{"formula": "electron-impact ion-pair formation from gas-phase TaCl4(OH) yielding TaCl4⁺ and OH⁻", "xc": "B2GP-PLYP-D3(BJ)//ωB97X-D3(BJ)", "remark": "not checked against measurements", "thermodynamic threshold (T = 0 K) [eV]": 9.72}
{"formula": "an isolated pair of neutral Si and Ru atoms", "case": "lowest electronic state found, relative to the separate atoms", "xc": "scalar-relativistic Hartree-Fock", "remark": "not checked against measurements", "interatomic potential energy U(r) at r = 1.1 Å [eV]": 64.36, "interatomic potential energy U(r) at r = 1.2 Å [eV]": 40.55, "interatomic potential energy U(r) at r = 1.3 Å [eV]": 25.62, "interatomic potential energy U(r) at r = 1.4 Å [eV]": 15.71, "interatomic potential energy U(r) at r = 1.5 Å [eV]": 9.456, "interatomic potential energy U(r) at r = 1.6 Å [eV]": 5.536}
{"formula": "BN", "sg": "F-43m", "case": "Si on N's site", "xc": "DFT-HSE06", "remark": "this charge state isn't settled", "dNN(Si–B) at q = -1 [Å]": 1.78, "Si off-site displacement, q = -1 [Å]": 0.00}
{"formula": "gas-phase reaction LaCp3(NH2Me) → LaCp3 + MeNH2", "xc": "a collision-limit estimate on r²SCAN-D4//PBE0-D3(BJ)", "remark": "not checked against measurements", "upper bound on log10(k∞/s⁻¹) at 200 °C": 8.7, "upper bound on log10(k∞/s⁻¹) at 300 °C": 10.2, "upper bound on log10(k∞/s⁻¹) at 400 °C": 11.3}
{"formula": "amorphous Si2N2O", "case": "reaction Si-O + NH3 → Si-NH2 + H-O of one molecule with one Si-O bond, at one 1.61 Å bond picked as typical, with the attacked Si bonded to 1 O and 3 N, and the leaving O to 2 Si at an angle of 163° to the bond", "xc": "r²SCAN+rVV10", "remark": "not checked against measurements; a learned potential made the glass; other bonds change too", "ΔE(free molecule + empty glass → pre-reaction complex) [eV]": -0.71}
{"formula": "the reaction cyclo[C(CH2CH3)CH2CH2CH2CH]* → cyclo[C(CH2CH3)CH2CH2CHCH]* + H* on Al/Ni-terminated NiAl(110)", "xc": "rev-vdW-DF2", "remark": "this method missed its lab check", "transition-state energy relative to the adsorbed reactant [eV]": 1.13, "saddle-point energy with respect to the gaseous reactant [eV]": 0.43}
{"formula": "wurtzite-structure AlN containing 8.33 at.% magnesium and 8.33 at.% zirconium relative to total cations", "case": "zero external stress, random alloy modelled by one Al40Mg4Zr4N48 SQS", "xc": "DFT (LDA)", "remark": "the same calculation in HSE06 missed its lab check", "theoretical energy gap (counting any defect levels) [eV]": 2.51}
{"formula": "α-quartz SiO2", "case": "vacant Si site neighboring P at the Si position, charge 0, spin 1/2, about C1 symmetry, nucleus: Si with 4 O at 1.60 to 1.61 Å, 4.16 Å from the atom with the most spin", "xc": "DFT-HSE06", "remark": "the isotropic part lacks core polarization", "smallest-magnitude principal value of the ²⁹Si hyperfine tensor [MHz]": -0.39, "intermediate-magnitude principal value of the ²⁹Si hyperfine tensor [MHz]": -0.42, "silicon-29 hyperfine interaction along the principal axis of strongest coupling [MHz]": -1.16}
{"formula": "Hf_Si in CoSi(100) (Co/Si-terminated, site depth 0.6 Å)", "xc": "RPBE on rescaled rev-vdW-DF2 geometries", "remark": "the same calculation in rev-vdW-DF2 missed its lab check on pure metals; the clean slab may be magnetic", "Hf_Si defect formation energy with chemical potentials from solid Hf and solid Si [eV]": 0.31}
{"formula": "gas-phase reaction WF6 + HOSiH2OSiH2OH → W(OSiH2OSiH2OH)F5 + HF", "case": "path: proton relay through the neighboring OH; second reactant: a molecular model of a pair of neighbouring silanols; surface modeled: silica", "xc": "PW6B95-D3(BJ)//ωB97X-D3(BJ)", "remark": "not checked against measurements; the direct proton transfer may be lower", "enthalpy of activation at 298 K (singlet pathway, from separated reactants) [kJ/mol]": 47.4}
{"formula": "Cu", "sg": "Fm-3m", "case": "cleavage through a sheet of Pt on Cu sites in the (111) plane, 4.52 Pt per nm² or 1 per 4 primitive cells of the plane, neutral cell, cut between atomic planes 2.06 Å apart", "xc": "r²SCAN+rVV10 on r²SCAN geometries", "remark": "not checked against measurements", "change in rigid work of separation per Pt atom relative to the pure crystal [eV]": -0.07, "critical stress σc for rigid cleavage, estimated at the r²SCAN peak-stress opening [GPa]": 24.2, "peak traction change Δσ_max/σ_max,0 relative to the pure crystal (estimated at the r²SCAN peak opening) [%]": 0.8}
{"formula": "amorphous 3:1:1 indium-gallium-zinc oxide", "case": "O atom (bonded to 3 In and 1 Ga; 3.00 Å from the defect) at interstitial H (charge -1; as a hydroxyl; nearest metals In at 2.4 Å, In at 2.5 Å, In at 2.9 Å, Ga at 2.9 Å and Ga at 3.3 Å)", "xc": "DFT-r2SCAN", "remark": "such values missed their lab check; a learned potential made the glass; metals trap two of the electrons, and in HSE06 such forms are almost never as stable as charge +1", "C_Q(¹⁷O) [MHz]": -2.22, "asymmetry parameter η of the electric field gradient tensor": 0.40}
{"formula": "gas-phase reaction ReO3(OiPr) → ReO3H + Me2CO", "xc": "r²SCAN-D4//PBE0-D3(BJ)", "remark": "not checked against measurements", "ΔH‡_298K for a single step [kJ/mol]": 199.7}
{"formula": "gas-phase NH2⁺ formation via e⁻ + MoO(NH2) → MoO + NH2⁺ + 2e⁻", "xc": "PBE0-D3(BJ)//ωB97X-D3(BJ)", "remark": "not checked against measurements", "thermodynamic threshold (T = 0 K) [eV]": 15.00}
{"formula": "gaseous MoO2Cl2(C2H4)", "xc": "PBE0-D3(BJ)", "coordination bond length Mo-O, central atom to ligand [Å]": 1.661, "coordination bond length Mo-Cl, central atom to ligand [Å]": 2.254, "shortest Mo–C bond distance between the central atom and a ligand [Å]": 3.518, "longest Mo-C bond length, centre to ligand [Å]": 3.622, "partial charge on the central Mo from IAO population analysis [e]": 1.57, "QTAIM atomic charge q(Mo) at the central atom [e]": 2.49}
{"formula": "the product complex of the gas-phase ligand exchange Pt(MeCp)(CH3)3 + AlCl3 → Pt(MeCp)(CH3)2Cl + Al(CH3)Cl2", "case": "singlet", "xc": "PBE0-D3(BJ)//ωB97X-D3(BJ)", "remark": "not checked against measurements", "relative enthalpy ΔH at 298 K (isolated reactants taken as zero) [kJ/mol]": -65.7}